DFT results

Calculations on beta-calcium pentafluoroaluminate with DFT-r2SCAN yield a ρ of 2.99 g/cc, a decomposition energy (negative if stable) of 7 meV/atom and an E_coh of 5.46 eV/atom.
Calculations on titanium bismuth hydride (TiBiH) (P4/nmm) with rev-vdW-DF2 yield a ρ of 8.47 g/cc, a decomposition energy (negative if stable) of 3 meV/atom and a total density of states (TDOS) at E_F of 0.60 per eV per atom.
With DFT-r2SCAN, we obtain for copper vanadium oxide (CuVO3) (C2/c) a ρ of 3.66 g/cc, a decomposition energy (negative if stable) of 26 meV/atom and an E_coh of 5.31 eV/atom.
Calculations on NiGe8Si56 (P-43m) (ISPIN = 1) with DFT-r2SCAN yield a ρ of 2.81 g/cc and an E_coh of 4.55 eV/atom.